* the (11-21)[1-100] symmetric tilt grain boundary in hcp Re: r2SCAN (remark: this method missed its lab check) grain boundary energy 0.17 J m⁻², excess volume per area, ΔV/A 0.01 angstrom
* the (11-24)[1-100] symmetric tilt grain boundary in hcp Os: r2SCAN (remark: this method missed its lab check) grain boundary energy 2.412 J m⁻², excess volume per area, ΔV/A 0.36 angstrom
* Σ41 (540)[001] symmetric tilt grain boundary in bcc Mo: RPBE (remark: the same calculation in r2SCAN missed its lab check) grain boundary energy 1.313 J m⁻²
* asymmetric 35.4° grain boundary (1 -4 1)/(-11 -4 5) (Σ27) in CsCl-type IrAl: r2SCAN (remark: not checked against measurements) grain boundary energy 1.64 J m⁻²
* (22-43) twin boundary of WC-structured TaN: RPBE (remark: not checked against measurements) grain boundary energy 2.839 J m⁻²
* 19.1°[111] (-1 5 -4)/(-1 2 -1) ATGB in fcc Cu: RPBE (remark: not checked against measurements; a lower structure may exist; sensitive to the k-points; may depend on the cell's size) grain boundary energy 0.74 J m⁻²
* Σ5 (310)[001] symmetric tilt grain boundary in bcc Fe: RPBE (remark: the same calculation in r2SCAN missed its lab check) grain boundary energy 1.502 J m⁻²
* the (02-21) twin boundary in corundum Al2O3: PBEsol (remark: not checked against measurements) grain boundary energy 1.692 J m⁻²
* asymmetric 43.1° grain boundary (3 -15 5)/(13 -9 3) (Σ37) in L12 Al3Sc: r2SCAN (remark: not checked against measurements) grain boundary energy 1.19 J m⁻²
* the Σ33 (714)[11-2] symmetric tilt grain boundary in fcc Rh: PBEsol (remark: the same calculation in r2SCAN missed its lab check) grain boundary energy 1.743 J m⁻²
* (223) symmetrical tilt grain boundary with a Σ17 misorientation about [1-10] in face-centred cubic aluminum: RPBE (remark: the same calculation in r2SCAN missed its lab check) grain boundary energy 0.391 J m⁻²
* (20-25) twin boundary of WC-structured MoP: RPBE (remark: not checked against measurements; a lower structure may exist; may depend on the cell's size) grain boundary energy 1.470 J m⁻²